Q: What does PBEsol+D3(BJ) give for ordered Ba₀.₅Sr₀.₅O₂ in C2/m?
A: The G_VRH is 31.93 GPa, the Hill Young's modulus E_H is 82.30 GPa, the Hill-averaged Poisson ratio is 0.289, the longitudinal sound velocity v_l (polycrystalline) is 4.497 km/s and the transverse acoustic velocity v_T in polycrystalline form is 2.450 km/s.

Task: estimate the r2SCAN result for NbAu₆Ag in C2/m.
Answer: average Nb-site bond length (12 nearest neighbors) 2.891 Å

Task: estimate the MS0 result for Al₃NiPt in P3m1.
Answer: formation energy per atom -0.88 eV/atom

Task: estimate the r2SCAN result for CrV₂MoN₄ in P3m1 (ordered P3m1 structure with 4% unlike-atom pairs).
Answer: formation energy per atom -0.92 eV/atom

Q: What does r2SCAN-L give for Ni₂Au in P3̄m1 (at the lattice parameters of Rh₂Au)?
A: The DOS within ~0.2 eV of E_F is 1.140 states/eV per atom, the Fermi velocity averaged over the Fermi surface is 2.934 10⁵ m/s, the degree of spin polarisation around E_F is -69.83 % and the maximum site-projected spin moment is 0.761 μ_B.

Task: estimate the r2SCAN result for Mg2ZnHgSe4 in Cm (+2% uniaxial strain along [100]).
Answer: ΔE vs. the undeformed cell 2.098 meV atom⁻¹ and uniaxial stress (tension positive) 1.310 GPa

Q: What does MS-B86bl give for CaCdPH in R-3m (remark: doubtful: it includes the strain energy of another functional's geometry)?
A: The formation energy per atom is -0.55 eV/atom.

Q: What does WC give for Sr4GeSeI2 in P2/m?
A: The median of the optical transition energies is 2.474 eV.

Q: What does LDA give for CsUAuTe₃ in Cmcm (+1.2% (010) biaxial strain)?
A: The magnetic moment is 0.33 μB/atom.

Q: What does r2SCAN give for YZnSn in P6₃/mmc?
A: The DOS within ~0.4 eV of E_F is 0.174 states/eV per atom.

Q: What does PBEsol give for LaRh₂O₆ in P3̄1m (-1.2% (101̄0) biaxial strain)?
A: The cell volume per atom is 13.0 Å3/atom.

Q: What does r2SCAN give for Y₂Ge₂Te₇ in C2/m (remark: doubtful: it relaxed to a cell whose proportions differ from the given one's by over 8%)?
A: The DOS within ~0.4 eV of E_F is 0.384 states/eV per atom.

Task: estimate the r2SCAN+rVV10 result for Sb₂SSe₂ in C2/m (at 0.5 gigapascals).
Answer: conduction-band effective mass 0.19 m_0

Task: estimate the r2SCAN+rVV10 result for HfSn₂PtSe₈ in P2/m (remark: doubtful).
Answer: orientationally averaged effective hole mass (harmonic average) 0.483 m_0

Q: What does rVV10 give for C₁₂H₁₄Cl₂P₂O₈ in P1̄?
A: The wavenumber of the lowest-lying optical phonon at the Brillouin zone centre (negative if imaginary) is 33.63 1/cm.

Q: What does r2SCAN give for CoIn2S4 in I-4 (remark: doubtful: it includes the strain energy of another functional's geometry)?
A: The formation energy per atom is -0.67 eV/atom.